Calculated properties

- addition reaction CrO2Cl2 + BCl3 → CrO(BCl2O)Cl3 in the gas phase: ωB97M-V//ωB97X-D3(BJ) Eckart tunneling correction factor for the highest transition state at 100 °C 1, Eckart tunneling correction factor for the highest transition state at 200 °C 1, Eckart tunneling correction factor for the highest transition state at 300 °C 1, Eckart tunneling correction factor for the highest transition state at 400 °C 1
- tetragonal MgSe2Zn (space group P-4m2, No. 115), Bi substitutional on Se, an ordered alloy: r2SCAN+rVV10 with HSE06 band edges (remark: spin-orbit coupling matters here, and is left out; the host's gap may be too narrow; this method missed its lab check) (+/0) level relative to the valence band maximum 1.00 eV, (+/0) level's depth below the conduction band minimum 1.94 eV, (0/−) level relative to the valence band maximum 1.83 eV, (0/−) level's depth below the conduction band minimum 1.11 eV
- wz-Al0.75Sc0.25N containing compensating V_cation (2.08% of cation sites) and V_N (2.08% of N sites), stress-free, one quasi-random Al35Sc12N47 cell, uniform polarization reversal through the layered hexagonal structure: HSE06 on r2SCAN+rVV10 geometries calculated E_gap (at the transition state) 2.33 eV
- the reaction Co(tmeda)Cl2(g) + 2 HCOOH(g) → Co(s) + CH3N(CH3)CHCHN(CH3)CH3(g) + 2 CO2(g) + 2 H2(g) + 2 HCl(g), tmeda: tetramethylethylenediamine: ωB97M-V with measured sublimation enthalpies (remark: this method missed its lab check) reaction enthalpy ΔH at T = 298 K 2.22 eV
- monoclinic hafnium dioxide (space group P21/c, No. 14), N substitutional on O next to a Zr substitutional on Hf, charge 0, spin 1/2, on the O site with 3 Hf at a mean 2.08 Å, about C1 symmetry, nucleus: Zr with 6 O at 2.04 to 2.25 Å and 1 N at 2.19 Å, part of the defect, 2.19 Å from the atom with the most spin: DD-PBE0 on HSE06 geometries (remark: this charge is never the stable one; the isotropic part is numerically unsure by about 3 MHz; the isotropic part lacks core polarization) isotropic hyperfine parameter a for zirconium-91 11.2 MHz
- beta-Si3N4 (space group P63/m), Ge on Si's site next to Hf on Si's site, in its lowest form at each charge: DFT-HSE06 (remark: the pair may not be bound; not checked against measurements) lowest eigenvalue of the elastic dipole tensor in charge state 0 (positive for lattice expansion) 19.5 eV, second-largest principal component of the elastic dipole tensor for charge state 0 (positive if the defect expands the lattice) 27.1 eV, maximum eigenvalue of the elastic dipole tensor P_ij for q = 0 (positive = expansive) 31.6 eV
- adsorbate-free InAs(110), reaction Zn(C2H5)2(g) → ZnC2H5* + C2H5* (dissociative adsorption; ZnC2H5 goes to the As atom and C2H5 to the In atom) at two bonded surface atoms (bare In and bare As), 1.57 nm² cell: r2SCAN+rVV10 Zn-As bond length of the newly formed bond in the product 2.32 angstrom, C-In bond length of the newly formed bond in the product 2.20 angstrom
- N replacing O near the interface between an Al2O3 overlayer and GaN(0001), 1.8 Å into the amorphous Al2O3 from interface 2, the N face, (000-1), of GaN against Al2O3, at a site bonded to 3 Al: DFT-HSE06 (remark: one site in one model; a metastable level; this method missed its lab check; includes rebonding) 1D configuration coordinate offset ΔQ, charge states +1/0 9.0 amu^½ Å
- H_i in the interfacial region of Si3N4 on Si(111), 3.1 Å into the amorphous Si3N4 from interface 2, bonded to 2 Si at charge +1, bonded to 1 Si at charge -1: HISS (remark: one site in one model; a metastable level in HSE06; the H stays a proton, with its electrons on the stack's own atoms; not converged with the cell's size; its depth differs with its charge; the same calculation in HSE06 missed its lab check) energy of the 0/-1 charge transition level above the valence-band maximum of silicon 1.09 eV
- amorphous 1:1:4 indium-gallium-zinc oxide, O atom (neighbours Zn at 1.97 Å (which has 3 O), Ga at 1.97 Å (5 O), Zn at 2.03 Å (4 O), In at 2.19 Å (6 O); 2.66 Å from the defect) at an O vacancy with one H 3.4 Å away (charge -1; as H on metal; the missing O was bonded to 1 Ga and 2 Zn; the metals nearest to the vacant site are Zn at 1.6 Å, Zn at 1.7 Å, Zn at 2.1 Å, Zn at 2.2 Å and Zn at 3.3 Å): HSE06 ΔSCF on r2SCAN geometries (remark: not checked against measurements; a learned potential made the glass; it may ionize in a larger cell; metals trap two of the electrons, and in HSE06 such forms are almost never as stable as charge +1; includes a lasting rearrangement of the glass; without the cell's charged background, about 0.2 eV higher per unit of positive charge) oxygen 1s core-level binding energy minus its mean value in the film without defects -0.23 eV
- CH3C(O)CHCCCH(ads) → CH2C(O)CHCCCH(ads) + H(ads) on the Rh(100) surface: harmonic transition-state theory on RPBE//rev-vdW-DF2 lg(k_fwd/s⁻¹) at 200 °C 7.8, lg(k_fwd/s⁻¹) at 300 °C 8.6, lg(k_fwd/s⁻¹) at 400 °C 9.2, log10 of the reverse rate constant in s⁻¹ at 300 °C, per site at unit coverages 7.9
- m-zirconium oxide, Al substitutional on Zr next to a Si substitutional on Zr, charge 0, spin 1/2, about C1 symmetry, nucleus: Zr with 7 O at 2.04 to 2.36 Å, 2.16 Å from the atom with the most spin: PBEsol on HSE06 geometries (remark: a lower, rearranged state exists; the isotropic part lacks core polarization) Zr-91 spin-dipolar hyperfine constant A_dip (A∥ = A_iso + 2A_dip) -0.37 MHz
- chd adsorbed on Mo(110) precovered with 2.3 (Cp) per nm², 1.75 nm² cell, chd: 1,3-cyclohexadiene: optB88-vdW//rev-vdW-DF2 (remark: the same calculation in rev-vdW-DF2 missed its lab check on clean surfaces) ΔE_ads (negative for stable adsorption) -2.04 eV
- orthorhombic TiSi2 (titanium disilicide) (space group Fddd, No. 70), vacancy-assisted Y migration, on Ti's site, paired with a vacancy of Ti, axes a < b < c: DFT-r2SCAN (remark: this method missed its lab check; an upper bound) Q at fixed vacancy concentration 3.35 eV
- low-cristobalite SiO2(101) (single-silanol coverage: 4.9 nm⁻²), band of the antisymmetric Si-C stretch of CH3 bonded to Si (mixed with the rock of CH3 bonded to Si; one mode per cell) at the reacting site before the step O-SiMe3* + InMe3 → O-InMe2* + SiMe4 (earlier: SiMe3(NMe2) binds at O-H and loses NMe2 as HNMe2), 1.6 nm² cell: rev-vdW-DF2 (remark: such values missed their lab check in r2SCAN+rVV10; less sure, as it couples to atoms that were held) harmonic frequency ω 678 1/cm
- amorphous In-Ga-Zn oxide (In:Ga:Zn = 10:1:1), Zn atom (bonded to 4 O; to 5 O without the defect; 2.51 Å from the defect) at interstitial H (charge -1; as H on metal; nearest metals In at 1.9 Å, In at 2.0 Å, Zn at 2.5 Å, In at 3.0 Å and In at 3.6 Å): DFT-r2SCAN (remark: not checked against measurements; a learned potential made the glass; usually not the lowest form at this charge; without the cell's charged background, about 0.2 eV higher per unit of positive charge; with the core hole its sign may differ) Zn 1s BE shift (initial state only) vs. mean Zn BE of the defect-free film -0.51 eV, Zn 1s binding energy shift without final-state effects, relative to the same atom in the absence of the defect -0.15 eV
- theta-Al2O3 (space group C2/m), Mg on Al's site next to N on O's site, charge +1, spin 1/2, on the O site with 3 Al at a mean 1.83 Å and the Al site with 6 O at a mean 1.93 Å, about C1 symmetry, nucleus: O with 3 Al at 1.76 to 1.88 Å, 2.56 Å from the atom with the most spin: PBEsol on HSE06 geometries isotropic ¹⁷O hyperfine constant A_iso -6.31 MHz, ¹⁷O dipolar hyperfine coupling T (A∥ = a_iso + 2T) -5.48 MHz, eQV_zz/h at the ¹⁷O nucleus 2.81 MHz, net unpaired spin inside the atomic Voronoi polyhedron 0.033 electrons
- Si(111), with one OH on each top Si atom, ordered monolayer of the silanetriol C8H20O3Si (O-H* + R-Si(OH)3 → O-Si(OH)2R* + H2O, R = octyl), 3.91 molecules per nm², 2 per cell: optB88-vdW on rev-vdW-DF2 geometries (remark: not checked against measurements; the silanes aren't cross-linked) monolayer formation energy per molecule from the uncoated substrate and the vapor (negative values favorable) -1.78 eV
- amorphous In-Ga mixed oxide with a molar In-to-Ga ratio of 1:2, O atom (bonded to 3 Ga at 1.87 to 2.04 Å), defect-free, quenched sample 4: r2SCAN with semicore states (remark: such values missed their lab check; a learned potential made the glass) ¹⁷O quadrupole coupling constant (C_Q) 6.07 MHz
- aqueous conversion of [Si(C3H2O4)2(OH)2]²⁻ (octahedral, singlet, ligand bound by 4 carboxyl O) to [Si(C3H2O4)(C3H3O4)(OH)3]²⁻ (trigonal bipyramidal, singlet, ligand bound by 2 carboxyl O, protonated at carboxyl O), balanced by liquid water; ligand, in any protonation state: malonate: LC-ωPBE-D3(BJ)/SMD//B3LYP-D4 with no outer waters (remark: not checked against measurements) standard Gibbs free energy change at 25 °C 25.0 kJ/mol
- ZrO2 with the monoclinic P21/c structure, Ga acceptors on 12.5% of the cation sublattice, O-site vacancies (3.12%) providing charge compensation, clamped to the polar phase's (111) plane at +2% biaxial strain, in its own lowest orientation, one quasi-random Zr28Ga4O62 cell: r2SCAN+rVV10 (remark: not checked against measurements; the polar phase is strongly distorted) ΔE vs. polar Pca21 film 11.2 meV per formula unit
- amorphous 3:1:1 indium-gallium-zinc oxide, In atom (bonded to 5 O at 2.10 to 2.26 Å), defect-free, quenched sample 6: r2SCAN with semicore states (remark: such values missed their lab check, which had only other elements; a learned potential made the glass) quadrupole coupling constant C_Q of ¹¹⁵In 338 MHz
- intermediate in the aqueous oxidation of the Si-Si bond of SiH2-SiH2 in the ring SiH2(SiH2)4 (a cluster model of amorphous silicon) by peracetic acid, 3 further explicit waters, etchant at 1 mol/L, multistep oxidation; at this point: adduct: B3LYP-D4/C-PCM Si–Si_LG distance (LG: leaving group) 2.367 angstrom, d(Si–O) of the new bond 2.030 angstrom, bond angle between the newly attached and departing groups 84 deg
- gaseous CrO3, name: chromium trioxide: binary-encounter-Bethe (BEB) theory on G0W0 levels//ωB97X-D3(BJ) (remark: not checked against measurements) Maxwellian electron-impact ionization rate coefficient at T_e = 2 eV 7e-17 m³/s, Maxwellian electron-impact ionization rate coefficient at T_e = 3 eV 8.2e-16 m³/s, Maxwellian electron-impact ionization rate coefficient at T_e = 5 eV 6.9e-15 m³/s, Maxwellian electron-impact ionization rate coefficient at T_e = 10 eV 4.3e-14 m³/s
- zinc-blende CdTe (space group F-43m), interstitial Ag: r2SCAN+rVV10 with HSE06 band edges + a hydrogenic model with r2SCAN's band mass (remark: a lower state may be missing; spin-orbit coupling matters here, and is left out; less sure for a partly filled d or f shell) (+/0) level relative to the valence band maximum 1.56 eV, (+/0) level's depth below the conduction band minimum 0.01 eV
- Ru (ruthenium metal) (space group P63/mmc, No. 194), ordered substitutional alloy with Be occupying 1/16 of the Ru sites, neutral Ru15Be cell of symmetry P-6m2, in tension along [0001], other stresses relaxed: DFT-PBEsol σ_true (tension, ε = 1%) 5.07 GPa, σ_true (tension, ε = 2.5%) 12.2 GPa, σ_true (tension, ε = 5%) 22.6 GPa, σ_true (tension, ε = 7.5%) 30.7 GPa, σ_true (tension, ε = 10%) 34.8 GPa, σ_true (tension, ε = 12.5%) 35.9 GPa
- hexagonal TaN (tantalum mononitride) (space group P-6m2, No. 187), vacancy-assisted Bi migration, on N's site, paired with a vacancy of N: DFT-r2SCAN (remark: this method missed its lab check; a structure wasn't relaxed in its final electronic state) Q at fixed vacancy concentration 4.13 eV
- Sr5Ti4O13 in the Ruddlesden-Popper structure with 2 substitutional Sn on the Ti sublattice per 2-formula-unit cell, lowest arrangement found, stress-free, space group Cc, the ideal Ruddlesden-Popper cell's axes a ≤ b, single domain at 0 K and fixed strain: DFT-PBEsol (remark: the same calculation in r2SCAN+rVV10 missed its lab check; functionals disagree over twofold along one direction; functionals disagree on whether it's polar; the cell is polar, so this may be a frozen ferroelectric's response) lowest principal static k-value 28.2, median eigenvalue of the static permittivity tensor ε_s 131, largest principal static dielectric constant 153
- amorphous Ga-Zn mixed oxide with a molar Ga-to-Zn ratio of 1:1, random O atom, defect-free: r2SCAN with a full core hole (remark: such values missed their lab check; a learned potential made the glass) site-to-site scatter of the normalized first moment of the O K-edge absorption spectrum (1σ, 64 sites) 0.21 eV, site-averaged O K-edge NEXAFS centroid for the 27 atoms with a first coordination shell of 2 Ga and 1 Zn (528–548 eV window, 1 eV broadening, calibrated to the experimental peak position of ZnO) 538.78 eV, site-averaged O K-edge NEXAFS centroid for the 5 atoms with a first coordination shell of 2 Ga and 2 Zn (528–548 eV window, 1 eV broadening, calibrated to the experimental peak position of ZnO) 538.76 eV, O K-edge XAS centroid (528–548 eV, 1 eV broadening, calibrated to the measured ZnO peak, averaged over the 5 O sites bonded to 3 Ga) 538.80 eV, site-averaged O K-edge NEXAFS centroid for the 12 atoms with a first coordination shell of 1 Ga and 2 Zn (528–548 eV window, 1 eV broadening, calibrated to the experimental peak position of ZnO) 538.65 eV, site-averaged O K-edge NEXAFS centroid for the 12 atoms with a first coordination shell of 1 Ga and 3 Zn (528–548 eV window, 1 eV broadening, calibrated to the experimental peak position of ZnO) 538.55 eV
- gaseous Cu(Me-amd)2, name: bis(N,N'-dimethylacetamidinato)copper: G0W0@ωB97X-D3(BJ)//ωB97X-D3(BJ) (remark: not checked against measurements) IE of occupied level 7, numbered from the top with degenerate levels merged 10.0 eV, IE of occupied level 8, numbered from the top with degenerate levels merged 10.2 eV, IE of occupied level 9, numbered from the top with degenerate levels merged 10.4 eV, IE of occupied level 10, numbered from the top with degenerate levels merged 10.5 eV, IE of occupied level 11, numbered from the top with degenerate levels merged 10.6 eV, IE of occupied level 12, numbered from the top with degenerate levels merged 10.8 eV
- amorphous In-Ga-Zn oxide (In:Ga:Zn = 1:3:6), In atom (bonded to 6 O; 3.09 Å from the defect) at an O vacancy (charge +2; the missing O was bonded to 2 Ga and 1 Zn; nearest metals Ga at 1.8 Å, Zn at 1.9 Å, Ga at 2.7 Å, In at 3.1 Å and Zn at 3.1 Å): DFT-r2SCAN (remark: such values missed their lab check, which had only other elements; a learned potential made the glass) quadrupole coupling constant C_Q of ¹¹⁵In 342 MHz, EFG asymmetry parameter η 0.27
- Ni(CO)4 on Ni/Si-terminated NiSi(111) with 6.9 preadsorbed CO per nm², 1.16 nm² cell: r2SCAN+rVV10//rev-vdW-DF2 (remark: the same calculation in rev-vdW-DF2 missed its lab check on clean surfaces; the surface itself rearranges) ΔE_ads (negative for stable adsorption) -0.52 eV